Computed values

an extra B atom in amorphous TaN, in one cell, at the highest saddle of the easiest endless path, with nearby atoms N 1.39, Ta 2.13, Ta 2.33, Ta 2.36 Å away, without zero-point energy by PBEsol on rescaled r2SCAN geometries (remark: not checked against measurements; the glass itself settled at a site, which makes this unsure; a most stable site has a host atom moved to another place, and a lower one may have been missed; for H in metallic glasses such barriers are mostly above the measured ones; a learned potential made the glass) → activation energy of the diffusion coefficient 2.91 eV
Rh (Fm-3m), cleavage through a sheet of W on Rh sites in the (111) plane, 4.0 W per nm² or 1 per 4 primitive cells of the plane, neutral cell, cut between atomic planes 2.19 Å apart by DFT-r2SCAN (remark: this method missed its lab check; r2SCAN probably overstates the clean faces' magnetism) → E_seg per W atom (bulk → relaxed cleavage surface, negative values weaken cohesion) 0.59 eV, change in relaxed work of separation ΔW_sep/W_sep,0 relative to the pure crystal 8.4 %
CH₃CHI on CO/Ru(0001) at a precoverage of 9.8 CO/nm², surface cell area 1.02 nm² by RPBE//rev-vdW-DF2 (remark: the same calculation in rev-vdW-DF2 missed its lab check on clean surfaces; an adsorbed state may be short-lived) → E_form (ref. CH₄(g), HI(g), H₂(g)) 3.45 eV, weakening of adsorption relative to the clean surface (positive if weaker) 0.12 eV
gaseous CuCp, name: (cyclopentadienyl)copper by binary-encounter-Bethe (BEB) theory on G0W0 levels//ωB97X-D3(BJ) (remark: not checked against measurements) → electron-impact ionisation rate coefficient for Maxwellian electrons at kT = 2 eV 8e-16 m³/s, electron-impact ionisation rate coefficient for Maxwellian electrons at kT = 3 eV 4.7e-15 m³/s, electron-impact ionisation rate coefficient for Maxwellian electrons at kT = 5 eV 2.4e-14 m³/s, electron-impact ionisation rate coefficient for Maxwellian electrons at kT = 10 eV 1.1e-13 m³/s
an antiparallel bilayer of GaSe-type AlSe on HfSe2 in AbC CbbC stacking, sites lettered from the bottom, anions in capitals, strained to a common lattice by DFT (LDA) (remark: not checked against measurements) → energy relative to AbC AccA stacking 65.69 meV per unit cell, spacing of the atomic planes bounding the van der Waals gap 3.646 Å, electrostatic potential difference (vacuum above minus vacuum below) 191.0 mV
wurtzite GaN (P63mc), Be on Ga's site next to F on N's site, charge -1, C1 but nearly Cs symmetry, local vibrational mode: the 2nd highest of 4, in a phonon gap by RPBE at r2SCAN's lattice (remark: its lab check passed, but had no case like this) → harm. freq. 468 cm-1
the product complex of the gas-phase protolysis Ir(EtCp)(CO)2 + HI → IrI(CO)2 + EtCpH, singlet; EtCpH: 1-ethylcyclopentadiene by PW6B95-D3(BJ)//ωB97X-D3(BJ) (remark: not checked against measurements) → 298 K enthalpy referenced to the isolated reactants -52.6 kJ/mol
unsupported 6-cation-layer (100) slab cleaved from ferroelectric o-ZrO₂ (Pca21), indium substituted for zirconium in the outermost cation layer, 2 In and 1 oxygen vacancy per 51 Å² (1×2) cell, bare surfaces, polar axis along c by r2SCAN on r2SCAN+rVV10 geometries (remark: the same calculation in r2SCAN+rVV10 missed its lab check; the doped film is only metastable; the doped film is only metastable with the dopants in the middle; includes a rearrangement of a face with the dopants in the middle) → In segregation energy from the middle of the slab, negative values favourable -0.541 eV per In
amorphous ternary oxide containing indium and zinc in a mole ratio of 1 to 1, O atom (bonded to 1 In and 3 Zn; 3.87 Å from the defect) at an O vacancy with one H 2.0 Å away (charge -1; as H on metal; the missing O was bonded to 3 In and 1 Zn; the metals nearest to the vacant site are Zn at 1.5 Å, In at 2.0 Å, In at 2.3 Å, In at 2.8 Å and In at 3.0 Å) by DFT-r2SCAN (remark: not checked against measurements; a learned potential made the glass; it may ionize in a larger cell; metals trap two of the electrons, and in HSE06 such forms are almost never as stable as charge +1; without the cell's charged background, about 0.2 eV higher per unit of positive charge; with the core hole its sign may differ) → initial-state O 1s core-level binding energy shift relative to the O average in the defect-free film 0.05 eV, initial-state O 1s core-level binding energy shift relative to the same atom in the defect-free structure -0.06 eV
SiC (P63mc), interstitial Li at the C core of the basal 90° Shockley partial, 4H polytype, Burgers vector 1/3⟨1-100⟩, line along ⟨11-20⟩, glide plane (0001), core structure: glide set, with the single-period reconstruction, one defect per 12.3 Å of line by DFT-r2SCAN (remark: not checked against measurements) → charge transition level ε(+1/-1) at the dislocation core, relative to the bulk VBM 1.62 eV
surface step SiIN(C(CH₃)(NCH(CH₃)₂))(CH(CH₃)₂)* → SiI* + iPr-amd* on Ni/Si-terminated NiSi (010) (cell setting b < a < c), iPr-amd: N,N'-diisopropylacetamidinate by rev-vdW-DF2 (remark: this method missed its lab check; the surface itself rearranges; only an estimate, as no saddle converged) → activation barrier relative to the adsorbed reactant 0.12 eV
ordered Ga₀.₂₅Al₀.₇₅P (P4̄3m, cubic), rhodium-on-gallium substitution (RhGa), chemically ordered alloy by DFT-r2SCAN → shortest Rh–P bond length, q = +2 2.29 Å, Rh displacement from the ideal lattice site, charge state +2 0.02 Å, shortest Rh–P bond length, q = +1 2.30 Å, Rh displacement from the ideal lattice site, charge state +1 0.07 Å, shortest Rh–P bond length, q = -1 2.36 Å, Rh displacement from the ideal lattice site, charge state -1 0.00 Å
reaction Ni(CH2CHCH2)(Cp)* → Ni(Cp)* + CH2CHCH2* on Ni-terminated δ-Ni2Si(100) (axes b < a < c) by r2SCAN+rVV10//rev-vdW-DF2 (remark: the same calculation in rev-vdW-DF2 missed its lab check; an adsorbate's ring lies on the surface, and has nearly left its metal; the saddle is mainly another motion than the bond's breaking) → activation barrier relative to the adsorbed reactant 0.22 eV
alpha-CaF₂, oxygen–fluorine complex (O(F)–Fᵢ), charge 0, atom: F with 1 O at 1.48 Å and 3 Ca at 2.46 to 2.47 Å, part of the defect by PBEsol ΔSCF on r2SCAN geometries (remark: such values missed their lab check, which had only other elements; the ground state's spin is unsure; less sure, as charge may have moved towards the hole) → ΔE_B(F 1s) relative to the perfect crystal 2.29 eV
net deposition reaction 5 Ti(CH₃CH(CH₃)O)4(gas) + 6 SiH₃Cl(gas) = Ti₅Si₃(solid) + 20 CH₃C(CH₃)O(gas) + 3 SiH₂Cl₂(gas) + 16 H₂(gas) by RPBE//rev-vdW-DF2 (remark: this method missed its lab check, putting depositions too far uphill) → electronic reaction energy ΔE_r 23.56 eV, Δ_rG at 200 °C, p_i = 1 bar for every gas -0.16 eV, Δ_rG at 300 °C, p_i = 1 bar for every gas -4.33 eV, Δ_rG at 400 °C, p_i = 1 bar for every gas -8.52 eV
H loss from Si₂H₆* to give SiH₃SiH₂* and H* on the Si-terminated (112) facet of tetragonal-phase MoSi₂ already carrying 16.9 F adatoms per nm², surface cell area 1.24 nm² by harmonic transition-state theory on optB88-vdW//rev-vdW-DF2 (remark: the same calculation in rev-vdW-DF2 missed its lab check on clean surfaces' barriers; the surface itself rearranges; the layer has a lower arrangement that the search missed; the layer rearranges into a higher form than its reference, and a lower one may exist; may include a further rebuilding of the surface) → log10 of the forward rate coefficient in s⁻¹ at 200 °C -2.0, log10 of the forward rate coefficient in s⁻¹ at 300 °C 0.3, log10 of the forward rate coefficient in s⁻¹ at 400 °C 1.9
bare Ag(111) surface, ordered monolayer of the phosphonic acid C6H7O3P (R-PO(OH)2 → RPO3H* + ½ H2, R = phenyl), 4.63 molecules/nm², 2 per cell by rev-vdW-DF2 → average number of bonds to the surface 3 per molecule, average length of the bonds between the molecule's oxygen and surface silver 2.35 Å
C (Fd-3m), Si on C's site next to interstitial C, charge +1, spin 1/2, about Cs symmetry, nucleus: C with 4 C at 1.48 to 1.58 Å, 2.18 Å from the atom with the most spin, mean of 2 alike by PBEsol on HSE06 geometries → ¹³C Fermi contact term a 24.1 MHz, b(¹³C) (where A∥ = a + 2b) 2.33 MHz, atomic spin population (Voronoi partitioning) 0.019 electrons
the aqueous cleavage of the Si-N bond of Si(NH2)2(OH)-NHSiH3 (a cluster model of silicon nitride) by H3PO4, 6 further explicit waters, etchant at 1 mol/L, associative path by LC-ωPBE-D3(BJ)/SMD//B3LYP-D4 (remark: this method missed its lab check; the change with temperature is unreliable; probably overstates the barrier, as another protonated group would leave first; another path, with a much lower barrier, may be taken instead; ωB97M-V's Si-N barriers are far below those from measured etch rates) → log10 of the Eyring rate constant per bond (s⁻¹) at 80 °C and 1 M etchant 6.5, log10 of the Eyring rate constant per bond (s⁻¹) at 160 °C and 1 M etchant 7.9
amorphous In-Zn oxide (In:Zn = 5:1), In atom (bonded to 6 O at 2.12 to 2.34 Å) (the highest in coupling of 3 such), defect-free, quenched sample 4 by DFT-r2SCAN (remark: such values missed their lab check, which had only other elements; a learned potential made the glass) → C_Q (e²qQ/h) of ¹¹⁵In 216 MHz, electric field gradient asymmetry parameter 0.79
reaction Zr(CH3)2Cp2(g) + 4 SiH3Cl(g) → ZrSi2(s) + CpH(g) + 2 SiCl2(g) + 7/2 C2H4(g) + 4 H2(g) by optB88-vdW//rev-vdW-DF2 (remark: this method missed its lab check, putting depositions too far uphill) → electronic reaction energy ΔE_r 3.88 eV, Δ_rG at 200 °C, p_i = 1 bar for every gas 0.26 eV, Δ_rG at 300 °C, p_i = 1 bar for every gas -0.48 eV, Δ_rG at 400 °C, p_i = 1 bar for every gas -1.21 eV
C dangling bond with three Si back bonds near the interface of SiO₂ on 4H-SiC{0001} polar faces, 0.8 Å into the 4H-SiC from interface 2, the C face, (000-1), of 4H-SiC against SiO2, total charge +1, reaction: among the atoms of C-H + H on an anion, a step that breaks O-H and forms C-H by DFT-r2SCAN (remark: one path at one site in one model; a more direct path may be much lower; the same calculation in HSE06 missed its lab check) → reverse barrier 0.47 eV
reduced-density amorphous InGaZnO₄ (ρ = 5.24 g cm⁻³), nearest metal to an H on metal at an O vacancy holding one H (charge -1; with two electrons trapped on metals) by HSE06 ΔSCF on r2SCAN geometries (remark: not checked against measurements; a learned potential made the glass; without the cell's charged background, about 0.2 eV higher per unit of positive charge; some sites may ionize in a larger cell; some sites include a lasting rearrangement of the glass; most sites are probably less stable than at charge +1) → avg. ΔBE(Ga 2p) (16 Ga sites, vs. mean Ga BE of the defect-free film) -0.05 eV, Ga 2p BE shift vs. the defect-free film's Ga mean (lowest of 16 Ga sites) -0.49 eV, highest Ga 2p core-level shift among 16 Ga sites, relative to the mean Ga 2p binding energy of the defect-free film 0.58 eV, relative Ga 2p binding energy (Ga mean in the defect-free film set to zero), mean across the 13 sites with 3 O + 1 H coordination -0.01 eV
oxygen vacancy in amorphous In₂O₃, 180-atom cell, configuration 7 by HISS + transition-state theory with r2SCAN prefactors (remark: a learned potential made the glass; not checked against measurements; corrected for the glass's own relaxation) → log10 of the frequency factor D_0 for diffusion in cm²/s, charge +2, 100–400 °C -0.4
C* on F-precovered, Si-terminated tetragonal WSi₂(112) (4.8 F/nm²), surface cell area 1.24 nm² by rev-vdW-DF2 (remark: this method missed its lab check on clean surfaces; the surface itself rearranges) → formation energy relative to CH₄(g) and H₂(g) 2.28 eV, weakening of adsorption relative to the clean surface (positive if weaker) 0.14 eV
Si(110) with a full monolayer of H, one bound to each top Si atom, surface Si atom (bonded to 3 Si, and to O and Ru of the adsorbate; 2.0 Å below the adsorbate-free surface's top heavy atom) beside reacted RuO4 (split into HO3Ru (with H from the slab, on Si) and O (on Si)), adsorbed at an areal density of 0.80/nm² by r2SCAN+rVV10 (remark: other products may be lower) → smallest bonded Si–Si distance 2.32 Å, maximum Si–Si bond length 2.55 Å, bond length between surface Si and adsorbate O 1.62 Å, bond length between surface Si and adsorbate Ru 2.41 Å
MgO (Fm-3m), Li on Mg's site, charge 0, spin 1/2, about C4v symmetry, nucleus: O with 6 Mg at 2.08 to 2.14 Å, 2.94 Å from the atom with the most spin, mean of 4 alike by PBEsol on HSE06 geometries (remark: HSE06, which gave the structure, may spread the hole too far) → ¹⁷O A_iso -1.07 MHz, ¹⁷O dipolar hyperfine coupling T (A∥ = a_iso + 2T) -5.69 MHz, ¹⁷O C_Q -0.66 MHz, atomic spin population (Voronoi partitioning) 0.036 electrons
In-site Al near the a-Al₂O₃/a-In₃GaZn₂O₈ interface, 2.3 Å deep in the a-In₃GaZn₂O₈ layer measured from interface 1, bonded to 5 O by DFT-r2SCAN (remark: one site in one model; a metastable level in HSE06; the glass itself may hold the carrier; involves a charge at which the stack's own anions bond to each other; the same calculation in HSE06 missed its lab check) → thermodynamic charge-state transition energy (+2/+1) measured from the valence band top of amorphous In₃GaZn₂O₈ 0.00 eV
α-Al2O3 (R-3c), C on O's site next to Ge on Al's site, charge 0, C1 symmetry, local vibrational mode: the only one by HSE06 at r2SCAN's lattice (remark: its lab check passed, but had no case like this) → harm. freq. 982 cm-1
a 6-atom Zn cluster on monolayer MoSe2, unreacted with the surface by DFT-PBEsol (remark: the same calculation in r2SCAN+rVV10 missed its lab check; a larger cell may hold a lower, longer shape) → heaped or upright minus flat-lying energy difference 0.27 eV
hydroxylated (101) face of α-cristobalite SiO₂ with 4.9 OH nm⁻² present as single silanols, band of the Hf-O stretch of OH bonded to Hf (mixed with the motion of the slab's own bonds; one mode per cell) at the reacting site after the step O-HfBr3* + H2O → O-HfBr2(OH)* + HBr (earlier: HfBr4 binds at O-H and loses Br as HBr), cell area 1.6 nm² by r2SCAN+rVV10 (remark: the product may have lower forms) → average length of the bonds undergoing the stretching vibration 1.908 Å, axial component of the bond's Cartesian interatomic force constant 24.9 eV/Å²
amorphous In-Ga-Zn oxide (In:Ga:Zn = 3:1:1), In atom (neighbours O at 2.15, 2.28, 2.29, 2.29 and 2.35 Å; H at 1.73 Å; nearest metal Ga at 3.16 Å; 1.73 Å from the defect) at interstitial H (charge -1; as H on metal; nearest metals In at 1.7 Å, Ga at 2.4 Å, Ga at 2.9 Å, In at 2.9 Å and In at 3.2 Å) by HSE06 on r2SCAN geometries (remark: such values missed their lab check, which had only other elements; a learned potential made the glass; usually not the lowest form at this charge) → C_Q (e²qQ/h) of ¹¹⁵In -339 MHz, electric field gradient asymmetry parameter 0.20